Calculated properties

SrIrGa3 (Cmcm), (110) face; PET-MAD, on structures that it relaxed and DFT didn't (remark: on (110), next to Ga and Ir); energy of H2's fragments side by side by a learned potential, which relaxed the structures -0.19 eV
Sr2Mn2O5 (Pbam); r2SCAN; elongation of the equilibrium shape 1; flatness of the equilibrium shape 1.07; share of the equilibrium shape on its main form of face 26 %; mean surface energy of the equilibrium shape 1.23 J/m²; formation energy of a 5 nm particle -2.517 eV per atom; sphericity of the equilibrium shape 0.95
AgCuHgGeS4 (I-4); r2SCAN; bulk modulus 68 GPa
Ta2B (I4/mcm), (103) surface; r2SCAN; work function 4.0 eV
AgIn2AsSe2 (I-4m2); r2SCAN; density 5.59 g/cm³; energy above competing phases 10 meV/atom; cohesive energy 3.07 eV/atom
Pb2SbI (R-3m), C at an interstitial site; a hydrogen-like model (on r²SCAN+rVV10's band mass) (remark: a hydrogen-like estimate); defect's acceptor level, above the valence-band top 0.00 eV; defect's deepest level, from the nearer band edge 0.00 eV
Cu2ZnIn2S5 (Cm); HSE06; theoretical band gap 1.2 eV
Dy5S4 (R-3m), (10-110) face; r2SCAN (remark: on (1 0 −1 10), next to Dy); barrier to splitting adsorbed NH3 in r2SCAN 0.66 eV; energy of NH3's fragments side by side in r2SCAN -2.78 eV; transition-state energy for splitting NH3 in r2SCAN -0.279 eV
Co7NiSi16 (Fm-3m); r2SCAN; shear modulus 82 GPa; Young's modulus 217 GPa
Ca3Sn2O7 (Cmc2_1); mBJ; theoretical excess of the least direct gap over the band gap in mBJ 0.03 eV
Ti3GeC2 (P6_3/mmc); PBEsol; theoretical band gap 0.0 eV [measured: band gap 0 eV (MAX phase, a metal, no gap)]
MnTi2O6 (P4_2/mnm); r²SCAN+U; net magnetic moment 0.0 μB per atom
Sb4(PO4)3(SO4) (Cm); HSE06; theoretical band gap 1.9 eV
Ga8BiAs7 (F-43m); HSE06; theoretical band gap with spin-orbit coupling 0.22 eV; density 5.59 g/cm³; energy above competing phases 34 meV/atom
Ca2Ir2Ga (Immm); r2SCAN; formation energy -0.6 eV per atom
Cr3Si (trichromium silicide) (Pm-3n), (310) face; r2SCAN; surface energy 2.5 J/m²
Hg2In2S (R-3m), (20-25) surface; r²SCAN+rVV10; surface energy 0.6 J/m²
Eu3Pt13B2 (P6/mmm); r²SCAN+rVV10 (remark: the magnetic order is undecided); net magnetic moment 1.1 μB per atom
RuPdAl2 (P4/mmm); RPA on RPBE's orbitals, for r²SCAN's lowest face; surface energy by the RPA 2.19 J/m²
Ho2In (P63/mmc), (11-20) surface; r2SCAN (remark: on (11−20), next to Ho); barrier to splitting adsorbed H2 in r2SCAN 0.07 eV; energy of H2's fragments side by side in r2SCAN -1.58 eV; transition-state energy for splitting H2 in r2SCAN -0.14 eV
MgB2O4 (magnesium metaborate) (Pbcn); r²SCAN, with faces that a learned potential relaxed and DFT didn't; formation energy of a 5 nm particle, from slabs that a learned potential relaxed and DFT didn't -2.632 eV per atom
Ta2V2C3 (C2/m), Fe at an interstitial site; r2SCAN; binding energy of one added Fe atom -3.17 eV; volume that one added Fe atom takes up 12.4 Å³; change of the cell's net moment with one Fe atom added 1.32 μB
CsK(ClO4)2 (R-3m); DD-RSH-CAM with spin-orbit coupling; theoretical band gap 11.5 eV
KMgAsO4 (Pc); HSE06; theoretical band gap 5.7 eV
Ti3Ir3Al2 (P4/mmm); r2SCAN; formation energy -0.9 eV per atom
Li3Ni4SbO8 (C2/m); r²SCAN+U; theoretical band gap 2.3 eV
Ga2Al3O8 (C2/m), neutral O-site vacancy; r2SCAN; change of the net moment by a vacancy -2.01 μB
BaSrMgTeO6 (F-43m); HSE06; theoretical least direct gap 4.34 eV; theoretical band gap with spin-orbit coupling 4.34 eV; density 6.08 g/cm³; energy above competing phases 10 meV/atom
BaAl2Sb2O7 (R32); r2SCAN; theoretical least direct gap 4.01 eV
Mn3Ru (Cmcm), (110) face; r2SCAN; surface energy 2.3 J/m²
LaNi4B (P6/mmm); r²SCAN+rVV10; bulk modulus 161 GPa
HgCd3Se4 (P-43m); HSE06; complexity factor of the holes in HSE06 1.8; hole mass in HSE06, in the lightest direction 0.67 mₑ; hole mass in HSE06, in the heaviest direction 0.67 mₑ; least vertical distance from the holes' band to the next, near its edge, in HSE06 0.00 eV; assured complexity factor of the holes in HSE06 1.8; assured density-of-states mass of the holes in HSE06 1.00 mₑ